bare (0001) face of ruthenium, reaction MoCl5 → MoCl4* + Cl* at a full inhibitor layer of 3-hexyne (bound by hexyne → C6H9* + ½ H2; 3.2 per nm²), less one molecule per cell,, 1.57 nm² supercell by r2SCAN+rVV10 (remark: not checked against measurements) → reaction energy to the adsorbed products, relative to the separated reactants -3.92 eV